Simulation summary

isolated neutral Ar–Au atom pair, CM-frame energies, classical scattering off the repulsive wall of the lowest electronic state found; scalar-relativistic ωB97M-V (remark: not checked against measurements); diffusion cross-section Q⁽¹⁾ at E = 100 eV 4.37 Å²; diffusion cross-section Q⁽¹⁾ at E = 300 eV 2.72 Å²; diffusion cross-section Q⁽¹⁾ at E = 1000 eV 1.50 Å²; diffusion cross-section Q⁽¹⁾ at E = 3000 eV 0.772 Å²
Al3Sc (space group Pm-3m), Fe on Al's site; RPBE (remark: not checked against measurements); relative formation energy of Fe (most stable site = 0) under extreme Al-rich conditions, at which a native defect forms at no energy cost 0.47 eV; relative formation energy of Fe (most stable site = 0) under extreme Sc-rich conditions, at which a native defect forms at no energy cost 0.00 eV; formation energy relative to the most stable Fe site, at the midpoint of the chemical potential range 0.00 eV
isolated neutral Br–In atom pair, lowest state found, referenced to the free atoms; scalar-relativistic ωB97M-V (remark: not checked against measurements); V(r = 1.3 Å) 53.34 eV; V(r = 1.4 Å) 34.75 eV; V(r = 1.5 Å) 22.15 eV; V(r = 1.6 Å) 13.50 eV; V(r = 1.8 Å) 3.442 eV; V(r = 2 Å) -1.223 eV
gas-phase ligand exchange Pt(CH3)3Cp + AlH3 → PtH(CH3)2Cp + AlH2(CH3); transition-state theory with Eckart tunneling on ωB97M-V//ωB97X-D3(BJ) (remark: not checked against measurements); log10 of the reaction efficiency k/k_coll at 100 °C in the high-pressure limit -11.5; log10 of the reaction efficiency k/k_coll at 200 °C in the high-pressure limit -10.2; log10 of the reaction efficiency k/k_coll at 300 °C in the high-pressure limit -9.4; log10 of the reaction efficiency k/k_coll at 400 °C in the high-pressure limit -8.8